Computed values

With MACE-MPA-0 (machine-learned potential), we obtain for BaSr$_2$ReO$_6$ (I4/m, no. 87) (remark: doubtful: the cell and its end members may not have kept one structure) a mixing energy relative to Ba$_3$ReO$_6$ and Sr$_3$ReO$_6$ in the I4/m structure of 89.34 meV per atom.